Calculated properties

Q: What does r2SCAN give for a Be(101̄0) slab [P6₃/mmc]?
A: The surface energy is 2.0 J/m2.
In the lab, Be (hcp, P63/mmc) shows a mean surface energy of 1 J/m².